Simulation summary

At the r2SCAN+rVV10//rev-vdW-DF2 level, the reaction Ru(C6H6)(chd)* → Ru(C6H6)* + chd* on Ru(0001) precovered with 3.8 NH per nm² (1.59 nm² cell, chd: 1,3-cyclohexadiene) (remark: the same calculation in rev-vdW-DF2 missed its lab check on clean surfaces' barriers; only an estimate, as no saddle converged) shows an intrinsic activation energy of the surface step, from the adsorbed reactant of 4.18 eV and an apparent activation energy relative to the gas-phase reactant of 2.69 eV.